Simulation summary

We ran PBEsol on hexagonal PdKCsGe2 (space group P-6m2) (+1% biaxial strain in the (10-10) plane) and found that its theoretical minimum direct energy gap is 0.370 eV. We ran PET-OMat-S (machine-learned potential) on tetragonal Ni2RuMo (space group I4/mmm) and found that its formation energy is 0.0 eV/atom. When hexagonal InPd (space group P6/mmm) is calculated with HSE06, the DOS within ~0.2 eV of EF is 0.377 states/eV per atom. When trigonal TiMoHfN3 (space group P-3m1) is calculated with PET-OMAD-S (machine-learned potential), the formation energy is -1.4 eV/atom. We ran MS-PBEl on monoclinic B2Si3GeP2 (space group C2) and found that its excess enthalpy over a mechanical mixture of I-42d BSi2P and I-42d BGe2P is 0.303 meV per atom. We ran SevenNet-l3i5+D3(BJ) (machine-learned potential) on AsGaO2S (space group P4mm) and found that its lowest zone-center optical phonon frequency (negative if imaginary) is -134.3 cm^-1. When monoclinic HfTeSe (space group C2/m) (at 6 GPa) is calculated with r²SCAN+D3(BJ), the DOS within ~0.2 eV of EF is 0.124 states/eV per atom. We ran HSEsol on rhombohedral Ga5In2N7 (space group R3m) and found that its electron effective mass is 0.17 m0.